Simulation summary

According to DFT-HSE06, ordered Ga0.5Al0.5B3N4 [Pmm2, No. 25] (pressure: 1 GPa) has a calculated min. direct gap of 3.675 eV.
In experiments on Te (P3121), the band gap is 0.34 eV (hexagonal). At the DFT-HSE06 level, tellurium [P3_121, No. 152] shows a calculated min. direct gap of 1.050 eV.